Compound & Symmetry & Case & Theory & Remark & Result \\
\hline
amorphous indium gallium zinc oxide with an atomic ratio of In:Ga:Zn = 1:3:6 & - & Zn atom (neighbours O at 1.82, 1.91 and 1.94 Å; nearest metal Zn at 2.87 Å; 2.49 Å from the defect) at interstitial H (charge +1; as a hydroxyl; nearest metals Zn at 2.4 Å, Zn at 2.5 Å, Zn at 2.5 Å, Zn at 2.6 Å and Ga at 2.8 Å) & r²SCAN & such values missed their lab check; a learned potential made the glass & ⁶⁷Zn NQCC (C_Q) 54.9 MHz; quadrupole asymmetry parameter η 0.40 \\
amorphous In-Ga oxide (In:Ga = 1:2) & - & Ga atom (bonded to 4 O; 3.08 Å from the defect) at interstitial H (charge -1; as H on metal; nearest metals Ga at 1.5 Å, Ga at 2.2 Å, Ga at 2.8 Å, Ga at 3.1 Å and Ga at 3.7 Å) & r²SCAN & not checked against measurements; a learned potential made the glass; usually not the lowest form at this charge; includes a lasting rearrangement of the glass; without the cell's charged background, about 0.2 eV higher per unit of positive charge; with the core hole its sign may differ & initial-state contribution to the Ga 1s binding energy shift from the average over Ga atoms in the defect-free film -0.26 eV; ΔE_B(Ga 1s, initial state) with respect to the same site in the defect-free cell -0.11 eV \\
platinum dialuminide & Fm-3m, #225 & jump of one host Al atom into a neighboring Al vacancy, jump distance 2.95 Å, fractional displacement (0, 0, 0.5) & r²SCAN + a wind-force scattering model & this method missed its lab check; its sign is often wrong in transition metals & K (= Z*_w·ρ, j ∥ jump direction, negative along the electron flow) -42 uOhm cm \\
cleavage of the Ge(NH2)2–F bond in gas-phase GeF(NH2)2 & - & - & PBE0-D3(BJ)//ωB97X-D3(BJ) & not checked against measurements & BDE(0 K) 3.27 eV \\
single Ga_Si defect in the first atomic layer of Ni/Si-terminated NiSi(111) & - & b < a < c setting & rev-vdW-DF2 & - & height of the gallium atom over the uppermost atoms of the pristine surface 0.07 Å; off-center displacement of Ga 0.10 Å; Ga–Ni NN distance 2.38 Å; Ga–Si NN distance 2.60 Å; Bader charge on Ga 0.33 e; maximum atomic displacement d_max in the host 0.07 Å \\
beta-silicon nitride & - & platinum interstitial (Pt_i), charge +1, spin 1/2, about Ci symmetry, nucleus: N with 3 Si at 1.74 to 1.75 Å, 2.67 Å from the atom with the most spin, mean of 2 alike & r²SCAN on HSE06 geometries & - & ¹⁴N NQCC -2.12 MHz; net unpaired spin inside the atomic Voronoi polyhedron -0.011 electrons \\
vapor-phase ligand exchange between WO2Cl2 and SiH3N(CH3)2 giving WO2(N(CH3)2)Cl and SiH3Cl & - & - & ωB97M-V//ωB97X-D3(BJ) & not checked against measurements & Δ‡H at 298 K (singlet PES, referenced to separated reactants) 8.1 kJ/mol \\
HF-adsorbed a-Al2O3 (9.9 HF/nm², initially bare surface) & - & 1.11 nm² surface cell & r²SCAN+rVV10 & a rebuilt layer, which a real surface needn't reach; one patch of a glass that a learned potential made; the slab may be too thin & energy of the highest occupied electronic state in the slab's upper half, with the vacuum level at zero -7.56 eV; CBM of the slab's upper half vs. vacuum -1.94 eV \\
rock salt titanium nitride & - & diffusion of the Ag_Ti-V_Ti complex, path: the lowest for long-range travel & GGA-PBEsol & not checked against measurements & diffusion barrier 3.44 eV \\
Zn-Hf co-doped wurtzite GaN with 25% Zn and 25% Hf on the cation sites & - & cell and ions relaxed to zero stress, single Ga24Zn12Hf12N48 SQS cell & r²SCAN & not checked against measurements & basal-plane static dielectric constant at fixed strain 11.26; clamped static relative permittivity along the c axis 15.47 \\
Si(100)-(2×1) with two Cl atoms per dimer, one at each end & - & surface Si atom (bonded to Cl and 2 Si, and to O of the adsorbate; 1.9 Å below the adsorbate-free surface's top heavy atom; one of 2 alike) beside reacted H2O2 (split into H2O (with no bond to the surface) and O (on Si)), adsorbed at a surface density of 0.85 × 10¹⁴ per cm² & PBEsol ΔSCF on r²SCAN+rVV10 geometries & other products may be lower & Si 2p3/2 core-electron binding energy (CEBE) from the adsorbate-free substrate's vacuum level on a scale anchored to one measured line 106.50 eV; Si 2p3/2 core-level shift with respect to the substrate line 1.49 eV \\
ZrCo2Si2 & I4/mmm, #139 & monocrystalline with (001) top facet, current flow in the plane of that facet and normal to [100], zero surface specularity & r²SCAN + a Boltzmann size-effect model & not checked against measurements; its bulk resistivity comes from a calculation that missed its lab check & resistivity of a 5 nm wide square wire at 295 K 52.5 uOhm cm; resistivity of a 10 nm wide square wire at 295 K 35.4 uOhm cm; resistivity of a 20 nm wide square wire at 295 K 26.1 uOhm cm \\
fcc-Rh bicrystal with interstitial O at the asymmetric Σ27 (1 -4 1)/(-11 -4 5) interface, 35.4° misorientation & - & number 104 of 146 candidate sites, most stable first, ranked by a machine-learned force field, solute areal density 1.09 nm⁻² & GGA-PBEsol & not checked against measurements & segregation energy vs. lowest-energy bulk site in Rh (E_seg < 0: bound) -0.67 eV \\
interstitial F in a stack of monoclinic HfO2(010) between Pt(111) electrodes & - & 1.9 Å from the electrode's outer plane at interface 1, 9.4×10¹³ per cm² & r²SCAN & one site in one model & number of electrons the electrode gains from the defect, from Bader analysis -0.57; nearest-neighbour distance of the F atom (F–Hf) 2.13 Å; net Bader charge of the F atom -0.77 e \\
PtAl & P213, #198 & native platinum interstitial (Pt_i) & RPBE + defect scattering theory & not checked against measurements; only the initial slope, as a whole at.% may add far less; may not be converged with the cell's size; spin-orbit coupling would change it & residual resistivity per atomic percent in the dilute limit 76.4 μΩ cm per at.% \\
the gas-phase ion-pair formation e⁻ + WF2 → WF⁺ + F⁻ + e⁻ & - & - & CCSD(T)//ωB97X-D3(BJ) & not checked against measurements; a ground state's spin is unsure & 0 K thermochemical threshold energy 11.05 eV \\
the gas-phase reaction Ti(OMe)4(py) → Ti(OMe)4 + pyridine & - & py: pyridine & ωB97M(2)//PBE0-D3(BJ) & not checked against measurements & enthalpy of bond dissociation at 298 K 55.8 kJ/mol \\
solid Ga(C3H9Sb)Cl3 (C3H9Sb has SMILES [CH3][Sb]([CH3])[CH3]) & - & molecular crystal, space group Pnma, 4 formula units per primitive cell & rev-vdW-DF2 & - & D_calc 2.314 g/cc; length of the shortest crystallographic axis 6.408 Å; second-longest unit-cell edge 9.995 Å; max(a, b, c) 15.365 Å; lowest zone-center optical phonon frequency 4 cm⁻¹ \\
monoclinic hafnium oxide & - & mercury on the hafnium site (Hg_Hf), N↑ − N↓ equivalent to 1 μB at q = -1 and 0 μB at q = -2 & DD-r²SCAN & - & ΔQ (-1/-2) 3.06 amu^½ Å; largest atomic displacement between the -1 and -2 charge states 0.15 Å \\
the gas-phase dissociation Me2S → CH3SCH2 + H & - & parent molecule: dimethyl sulfide & ωB97M-V//ωB97X-D3(BJ) & not checked against measurements & BDE(0 K) 3.95 eV \\
gaseous BCpCl2 & - & name: dichloro(cyclopentadienyl)borane & binary-encounter-Bethe (BEB) theory on Hartree-Fock orbitals with an ωB97M-V threshold & not checked against measurements & total electron impact ionisation cross-section at 10 eV 0.269 Å²; total electron impact ionisation cross-section at 12 eV 0.748 Å²; total electron impact ionisation cross-section at 15 eV 2.39 Å²; total electron impact ionisation cross-section at 20 eV 6.28 Å²; total electron impact ionisation cross-section at 30 eV 12.1 Å²; total electron impact ionisation cross-section at 50 eV 17.1 Å² \\
neutral Ca atom interacting with a neutral Lu atom in vacuum & - & lowest-lying state found, rV(r)/(Z_1Z_2) in atomic units & scalar-relativistic r²SCAN & not checked against measurements & V(r)/[Z₁Z₂e²/(4πε₀r)] at a separation of 2.2 Å 0.000158; V(r)/[Z₁Z₂e²/(4πε₀r)] at a separation of 2.4 Å 5.78e-05; V(r)/[Z₁Z₂e²/(4πε₀r)] at a separation of 2.6 Å -1.34e-05; V(r)/[Z₁Z₂e²/(4πε₀r)] at a separation of 2.8 Å -5.88e-05 \\
elementary step cyclo[C(C(C)(CH3))CCC(CH2)CHCH]* -> cyclo[C(C(C)(CH3))CCC(CH)CHCH]* + H* on the Ru(0001) surface & - & - & rev-vdW-DF2 & not checked against measurements & reaction energy relative to isolated adsorbed species, without coadsorbate interactions 0.37 eV \\
zinc blende AlN with Zn on 6.25% of the cation sites and Mo on 2.08% of the cation sites & - & stress-free, one quasi-random Al44Zn3MoN48 cell & LDA & not checked against measurements & a lattice parameter 4.361 Å \\